F-43m GaAs(110) on Fm-3m AgBr(110), fit 2 was studied in r2SCAN+rVV10, where its work of separation equals 1.03 J/m², its shortest distance across equals 2.48 Å and its interface dipole equals -0.690 eV.
KBeAs (C2/m) was studied in r2SCAN, where its shear modulus equals 14 GPa and its Young's modulus equals 36 GPa.
P-3m1 MgO2H2(0001) on P-3m1 SrMg2Sb2(0001) was studied in r2SCAN+rVV10, where its work of separation equals 0.565 J/m², its shortest distance across equals 2.15 Å and its interface dipole equals -3.03 eV.
the trigonal MgI$_2$ (0001)/cubic Rb$_2$Se (111) interface was studied in r2SCAN+rVV10, where its work of separation equals 0.139 J/m², its shortest distance across equals 3.63 Å and its interface dipole equals 0.289 eV.
chalcopyrite CuAlTe$_2$ (001) covered by cubic CaSe (100) was studied in r2SCAN+rVV10 with HSE06 band edges, where its valence offset (film less substrate) equals 0.554 eV and its conduction offset (film less substrate) equals 1.29 eV.
Within r2SCAN+rVV10 with HSE06 band edges, a L12 NbRh$_3$ (110) contact on cubic PbTe (110) (remark: this method failed a lab check: a barrier's change between two metals on one substrate) is found to have a hole barrier of 0.500 eV.
Within r2SCAN+rVV10, the Pt (100)/1L-WSi$_2$N$_4$ junction is found to have a unrelaxed work of separation of 0.576 J/m², a spacing of 2.98 Å, a work function of the contact of 5.79 eV and a change of vacuum level on adding the sheet of -1.06 eV.
the hexagonal NbSi$_2$ (10-10)/orthorhombic MgSiN$_2$ (100) interface was studied in r2SCAN+rVV10 (remark: this method failed a lab check: work of separation), where its work of separation equals 2.89 J/m².
PtTeS on PtTe2 was studied in r2SCAN+rVV10 (remark: unreliable, as it has next to no gap), where its binding energy equals 17.2 meV/Å², its spacing equals 3.28 Å and its interface dipole equals 0.687 eV.
Within r2SCAN+rVV10 with HSE06 band edges, P63/mmc Zn(0001) on R-3c LaAlO3(0001) (remark: this method failed a lab check: a barrier's change between two metals on one substrate) is found to have an electron barrier of 0.902 eV and a hole barrier of 4.34 eV.
Within r2SCAN+rVV10, the cubic Mg$_3$NF$_3$ (100)/cubic PbS (100) interface is found to have a work of separation of 0.978 J/m², a shortest distance across of 2.57 Å and an interface dipole of -0.115 eV.
Within r2SCAN+rVV10, the rutile-type IrO$_2$ (100)/B2 NdHg (110) interface is found to have a work of separation of 3.56 J/m², a shortest distance across of 2.23 Å and a contact potential of 2.63 eV.
Fm-3m MgO(100) on P63/mmc LiO(10-10) was studied in r2SCAN+rVV10 with HSE06 band edges, where its valence offset (film less substrate) equals -0.452 eV and its conduction offset (film less substrate) equals 1.88 eV.
the cubic TaC (100)/SiC (110) (F-43m) interface was studied in r2SCAN+rVV10 (remark: this method failed a lab check: work of separation), where its work of separation equals 2.11 J/m².
Within a learned potential, on a structure that it relaxed and DFT didn't, D03 TaW$_3$ (partner: Zn(0001)) is found to have a work of adhesion to Zn(0001) by a learned potential, on a structure that it relaxed and DFT didn't of 3.70 J/m² and a wetting ratio with Zn(0001) by a learned potential, on a structure that it relaxed and DFT didn't of 3.07.
Within r2SCAN+rVV10, the β-Ta$_2$N (10-10)/t-ZrO$_2$ (001) interface is found to have a shortest distance across of 2.08 Å and an interface dipole of -0.413 eV.